First-principles data

tetragonal MoNb2NiTi2 [#99] by r²SCAN => volume 15.8 Å³ per atom
orthorhombic MoPt2 [#71], +1% isotropic strain within the (010) plane by SevenNet-l3i5 (machine-learned potential) => energy relative to the unstrained cell 2.067 meV/atom, mean in-plane stress, positive in tension 2.085 GPa
monoclinic GaLa2Pd4Pt2 [#12] by GGA-PBEsol => energy of formation -0.85 eV per atom
hexagonal GeHfO6Sc2 [#187], with the lattice vectors of CdSc2HfO6 by vdW-DF-cx => density of states within about 0.2 eV of the Fermi level 0.102 states/eV per atom
monoclinic C2H9N4Te4P [#9], pressure: 2.5 GPa by PBEsol+D3 => computed band gap 1.06 eV
HgMg2S2Se [P3m1] by GGA-PBEsol => volume 24.6 Å³ per atom
ZrCr2B4 [Immm] by GGA-PBEsol => volume 9.1 Å³ per atom
monoclinic Co4CuNi3 [#10] by MACE-MPA-0 (machine-learned potential) => shear modulus (Hill average) 102.5 GPa, Young's modulus (Hill average) 263.8 GPa, Poisson's ratio (Hill average) 0.287, longitudinal speed of sound in a polycrystal 6.206 km/s, transverse speed of sound in a polycrystal 3.390 km/s, elastic Debye temperature 505.1 K